First-principles data

Calculations on a nanosheet of ordered W0.5Mo0.5S2 (Pc) (1 layer thick) with rev-vdW-DF2 yield a cleavage energy of 0.37 J/m2.
Calculations on the (100) surface plane of sodium iron trifluoride (NaFeF3) (Pnma) (8.5-Å-thick slab) with HISS (remark: doubtful: it includes the strain energy of another functional's geometry) yield a surface energy of 0.51 J/m2.
Calculations on the (010) surface plane of AuLiS2 (C2/m) (12.4-Å-thick slab) with PBEsol yield an ionization energy of 4.75 eV.
Calculations on Pd2Co3Fe2 (C2/m) with PET-OMat-S (machine-learned potential) yield a bulk modulus of 153 GPa.
Calculations on the (001) surface plane of Al2ZnAu8 (P-1) (13.2-Å-thick slab) with r2SCAN yield a density of states within about 0.2 eV of the Fermi level of 0.279 states/eV per atom.
With sX-LDA, we obtain for Sr3AsBi (Pmmn) a calculated band gap of 0.84 eV.
Calculations on the (010) surface plane of Sn3AuSb (P21/c) (4.5-Å-thick slab) with HSE06 (remark: doubtful: it includes the strain energy of another functional's geometry) yield a surface energy of 0.32 J/m2.
With HSE06, we obtain for Sb substituting for As (site 3 of 4) in In3GaP2As2 (R3m) (1 in 12) a calculated widest gap near the Fermi level of 0.416 eV and a calculated gap between filled and empty levels of 0.416 eV.